Simulation summary

1. orthorhombic CaIn$_{4}$MgNi$_{2}$ [No. 38]: DFT (r2SCAN) mean Bader charge (Ca) 1.34 e, mean Bader charge (Mg) 1.52 e, mean Bader charge (Ni) -0.91 e, mean Bader charge (In) -0.26 e
2. triclinic Ca$_{4}$InIr [No. 2]: DFT (r2SCAN) volume 29.7 Å³/atom
3. CsSnSe3 [P-1]: r²SCAN+rVV10 mean Bader basin volume (Cs) 39.3 Å³, mean Bader basin volume (Sn) 19.1 Å³, mean Bader basin volume (Se) 36.8 Å³
4. rhombohedral Ni$_{3}$PdTi$_{4}$ [No. 166]: DFT (r2SCAN) resistivity times mean free path along worst axis 12.1 ×10⁻¹⁶ Ω m², spin polarisation of current -18 %
5. tetragonal Ge$_{2}$LaSn [No. 123]: DFT (r2SCAN) reflectance (450 nm) 67 %, reflectance (550 nm) 70 %, reflectance (633 nm) 73 %, reflectance (650 nm) 73 %
6. tetragonal PtSi$_{2}$V$_{2}$ [No. 127]: DFT (r2SCAN) volume 14.1 Å³/atom
7. C19H11NO3 [P-1]: r²SCAN+rVV10 shifted to the HSE06 gap refractive index at 589 nm (at 29° from a) 1.62, refractive index at 589 nm (at 41° from b) 2.16, refractive index at 589 nm (perpendicular to the ab plane) 2.39
8. monoclinic Bi$_{2}$Pd$_{3}$Sb$_{2}$ [No. 12]: DFT (r2SCAN) mean Bader basin volume (Pd) 19.8 Å³, mean Bader basin volume (Bi) 25.8 Å³, mean Bader basin volume (Sb) 26.1 Å³